First-principles data

Compound	Space group	Case	Method	Remark	Result
Au6Ag5In	Immm	(001) surface, 12.2 Å film	HSE06	-	WF 4.43 eV
rhombohedral PtNiF2	R-3m	-	r2SCAN	-	cell length a 2.765 Å; c-axis lattice parameter 27.30 Å
rhombohedral SrCaRuCuO6	R3	-	PBEsol	-	V/N 11.6 Å^3/atom
trigonal YMn2O6	P-31m	vanadium incorporated on the manganese sublattice, 1 in 6	PBEsol	-	N(E) within ~0.4 eV of EF 0.346 states/eV per atom; spin polarisation near the Fermi level 99.92 %; total magnetic moment per cell 13 μ_B; maximum site-projected spin moment 2.253 μ_B
orthorhombic V2Fe3Pt3	C222	-	PBEsol	doubtful	average bond length from Fe to its 12 closest atoms 2.631 Å
trigonal TiTa3Nb2C3	P3m1	neutral tantalum-site vacancy (site 1 of 3), 36-atom cell	r2SCAN	-	N(E) within ~0.4 eV of EF 0.534 states/eV per atom
tetragonal Ti3Nb2	I4/mmm	(001) surface, 14.5 Å film	r2SCAN+D3(BJ)	-	E_surf 2.15 J/m²
cubic Ba3RaTe4	Pm-3m	-	r2SCAN+rVV10	-	average electron effective mass 0.38 m_0
MnSeF	P3m1	sheet, 4 layers	r2SCAN	doubtful	WF 5.60 eV
tetragonal PdNiGe	P4/nmm	indium incorporated on the nickel sublattice, 1 in 8	HSE06	-	N(E) within ~0.4 eV of EF 0.317 states/eV per atom
orthorhombic Pd3AgO6	Cmmm	-	MACE-MPA-0 (machine-learned potential)	-	V/N 12.0 Å^3/atom
cubic SrAu4In	F-43m	-	r2SCAN	-	cell length a 8.004 Å
rhombohedral Ag3GaBi3S8	R-3m	neutral oxygen interstitial, 30-atom cell	r2SCAN	-	N(E) within ~0.4 eV of EF 0.272 states/eV per atom
triclinic Au3Sn3BiSb2	P1	-	HSE06	doubtful: it includes the strain energy of another functional's geometry	mixing energy relative to AuSnSb and AuSnBi in the R3 structure -0.450 meV per atom
Ca2VO3	Immm	Cl substituting for O (site 1 of 2), 1 in 24	PBEsol	-	total magnetic moment per cell 1 μ_B; maximum site-projected spin moment 2.448 μ_B
Ni12Sn3Sb	P4/mmm	-	PET-OMat-S (machine-learned potential)	-	shear modulus (VRH average) 73.95 GPa; Young's modulus (Voigt–Reuss–Hill average) 192.9 GPa; elastic constant C11 239.2 GPa; elastic constant C12 127.0 GPa; elastic constant C13 127.0 GPa; elastic constant C33 238.5 GPa